rev-vdW-DF2 run on CH₃C(O)₂CHC(CH)O(ads) → CH₃C(O)₂CHC(C)O(ads) + H(ads) on the Ru(10-11) surface (remark: not checked against measurements) finished: reaction energy (each species adsorbed separately) = -0.53 eV
PBEsol ΔSCF on r2SCAN+rVV10 geometries run on clean Mo(110) surface, surface Mo atom (bonded to H and 10 Mo, and to Si of the adsorbate; level with the adsorbate-free surface's top heavy atom; one of 2 alike) beside intact adsorbed SiH2Cl2, coverage 0.89 per nm² (remark: its lab check passed, but had no case like this; at best metastable, as a reacted form is lower) finished: core-level Mo 3d5/2 binding energy (from the Fermi level, calibrated to one measured line) = 227.63 eV, core-level Mo 3d5/2 binding-energy shift (relative to the substrate's own line) = -0.26 eV
PBEsol + Boltzmann transport with a constant mean free path run on tetragonal hafnium(II) hydride, r2SCAN structure (remark: the same calculation in r2SCAN missed its lab check) finished: apparent carrier density from the size of the mean Hall coefficient at 295 K = 1.61 ×10²² cm⁻³, Hall mobility at 295 K per nm of mean free path = 2.11 cm²/(V s)
ωB97M-V//PBE0-D3(BJ) run on gas-phase reaction WO2F → WO2 + F (remark: spin-contaminated) finished: reaction enthalpy at 298 K = 602.6 kJ/mol
RPBE run on Co at the fcc Cu Σ5 (310)[001] symmetric tilt GB, one solute atom per 0.81 nm² (remark: only its sign in r2SCAN was checked against measurements) finished: Rice-Wang change in the work of separation per solute atom (negative if embrittling) (solute at its most stable site on either fracture surface) = -0.12 eV
r2SCAN meta-GGA run on low-density amorphous InGaZnO₄ (4.75 g/cm³), Ga atom (bonded to 4 O; 3.98 Å from the defect) at interstitial H (charge +1; as a hydroxyl; nearest metals Ga at 2.5 Å, Ga at 2.5 Å, Zn at 2.6 Å, In at 2.9 Å and In at 3.2 Å) (remark: not checked against measurements; a learned potential made the glass; the structure isn't a minimum in HSE06; without the cell's charged background, about 0.2 eV higher per unit of positive charge; with the core hole its sign may differ) finished: initial-state Ga 1s binding-energy shift (relative to its element's mean in the defect-free film) = 0.06 eV, initial-state Ga 1s binding-energy shift (relative to the same atom without the defect) = 0.12 eV
r2SCAN+rVV10 run on Zn-Hf co-doped wurtzite AlN with 8.33% Zn and 8.33% Hf on the cation sites, (0001) film at +3% biaxial strain, one quasi-random Al40Zn4Hf4N48 cell (remark: this method missed its lab check) finished: electromechanical coupling kt² = 19.6 %
r2SCAN meta-GGA run on elemental silicon-I, complex of a substitutional gold impurity and a substitutional carbon impurity, net spin 1 μB at charge 0 and 2 μB at charge -1 (remark: the spin is unsure; such barriers missed their lab check, and real ones can be far lower) finished: classical capture barrier from the configuration-coordinate curves (electron capture at charge 0) = 0.18 eV, Marcus capture barrier (electron capture at charge 0) = 0.26 eV